{"compound": "SnNb2O6 (tin niobate)", "space_group": "C2/c", "method": "PBEsol", "ΔEf [eV atom⁻¹]": -2.4}
{"compound": "KNCO", "space_group": "R3m", "method": "LDA", "ΔEf [eV atom⁻¹]": -1.1}
{"compound": "HfPtPdAu", "space_group": "I-4m2", "method": "RPA@r2SCAN", "ΔEf [eV atom⁻¹]": -0.8}
{"compound": "In5As4Sb", "space_group": "R3m", "method": "PET-OMAD-S (machine-learned potential)", "ΔEf [eV atom⁻¹]": -0.2}
{"compound": "Cd3BeS2Se2", "space_group": "R3m", "method": "HSE06", "ΔEf [eV atom⁻¹]": -0.8}
{"compound": "BaPdTe2", "space_group": "I-4m2", "method": "SCAN+rVV10", "ΔEf [eV atom⁻¹]": -1.1}
{"compound": "NbWTi2Si4", "space_group": "Pmm2", "method": "PBEsol", "ΔEf [eV atom⁻¹]": -0.4}
{"compound": "MnPt5", "space_group": "Cmmm", "method": "SCAN+rVV10", "remark": "doubtful: it includes the strain energy of another functional's geometry", "ΔEf [eV atom⁻¹]": -0.4}
{"compound": "CdHg3ZnS5", "space_group": "R3m", "method": "BEEF-vdW", "ΔEf [eV atom⁻¹]": -0.3}
{"compound": "Ru2GaP", "space_group": "P4/mmm", "method": "rev-vdW-DF2", "ΔEf [eV atom⁻¹]": -0.4}
{"compound": "ScTiAu4Al2", "space_group": "P4/mmm", "method": "HSE06", "ΔEf [eV atom⁻¹]": -0.6}
{"compound": "Al3PBi2", "space_group": "P3m1", "method": "LAK", "ΔEf [eV atom⁻¹]": 0.0}
{"compound": "GeSbTe3", "space_group": "P21/m", "method": "HSE06", "remark": "doubtful: it includes the strain energy of another functional's geometry", "ΔEf [eV atom⁻¹]": 0.0}
{"compound": "ZrZn", "space_group": "P4/mmm", "method": "HSE06", "remark": "doubtful: it includes the strain energy of another functional's geometry", "ΔEf [eV atom⁻¹]": -0.3}
{"compound": "Na6OTe2", "space_group": "P-3m1", "method": "SevenNet-l3i5 (machine-learned potential)", "ΔEf [eV atom⁻¹]": -1.0}
{"compound": "Sc2Pd2AgAu", "space_group": "Amm2", "method": "PET-MAD-S 1.6 (machine-learned potential)", "ΔEf [eV atom⁻¹]": -0.8}
{"compound": "Ni8Al3B", "space_group": "P422", "method": "r²SCAN", "ΔEf [eV atom⁻¹]": -0.2}
{"compound": "Rh2CoAl3", "space_group": "P4/mmm", "method": "MS0", "ΔEf [eV atom⁻¹]": -1.1}
{"compound": "Hg4S3Se", "space_group": "Pmn21", "method": "optB88-vdW", "ΔEf [eV atom⁻¹]": -0.4}
{"compound": "Ag4InGa3Sb4", "space_group": "Pm", "method": "PBEsol", "ΔEf [eV atom⁻¹]": 0.1}
{"compound": "Ta2Nb4Mo5W", "space_group": "I4/mmm", "method": "PET-OMAD-S (machine-learned potential)", "ΔEf [eV atom⁻¹]": -0.1}
{"compound": "SrCa3Ag6In2", "space_group": "R3m", "method": "r2SCAN+SOC", "ΔEf [eV atom⁻¹]": -0.3}
{"compound": "Pd2Al", "space_group": "C2/m", "method": "r²SCAN", "ΔEf [eV atom⁻¹]": -0.7}
{"compound": "AlBP2", "space_group": "P3m1", "method": "PBEsol", "ΔEf [eV atom⁻¹]": -0.2}